Calculated properties

At the PBEsol level, tetragonal Sn₂TiZrO₆ [P4/mmm] shows a formation energy of -2.32 eV/atom.
At the PBEsol level, LiZnPO4 [I-4] shows a formation energy of -2.21 eV/atom.
At the PBE level, hexagonal CaCdAsI [P-6m2] shows a formation energy of -0.66 eV/atom.
According to PBEsol, Mn3Co6Ga2Sb [P-3m1] (remark: doubtful: it includes the strain energy of another functional's geometry) has a formation energy of -0.19 eV/atom.
According to PBE, hexagonal TiCuSb [P6₃/mmc] has a formation energy of -0.16 eV/atom.
At the MACE-MPA-0 (machine-learned potential) level, CoNi2Cu [R3m] shows a formation energy of 0.03 eV/atom.
According to PBEsol, orthorhombic Cu₂ClBr [Amm2] has a formation energy of -0.22 eV/atom.
According to r²SCAN, rock-salt NbC [Fm-3m] has a formation energy of -0.70 eV/atom. As measured, it has a formation enthalpy of -0.7291 eV/atom (298 K).
According to LDA, cubic NiFe₂ [Fm-3m] has a formation energy of 0.62 eV/atom.
According to PET-OMat-S (machine-learned potential), rhombohedral Cd₅SSe₄ [R-3m] has a formation energy of -0.48 eV/atom.
At the LDA level, RuNbO4 [Cmmm] shows a formation energy of -2.23 eV/atom.
At the MACE-MPA-0 (machine-learned potential) level, Sn3HfO8 [P2] shows a formation energy of -2.27 eV/atom.
At the PBEsol level, hexagonal Pd₄InBi [P-6m2] shows a formation energy of -0.35 eV/atom.
According to LDA, rhombohedral sodium indate (NaInO₂) [R-3m] (remark: doubtful: it includes the strain energy of another functional's geometry) has a formation energy of -1.88 eV/atom.
According to optB88-vdW, hexagonal Co₂AgAl [P-6m2] (remark: doubtful: it includes the strain energy of another functional's geometry) has a formation energy of 0.11 eV/atom.
According to PBE, tetragonal TaVRu₂ [P4/mmm] has a formation energy of -0.27 eV/atom.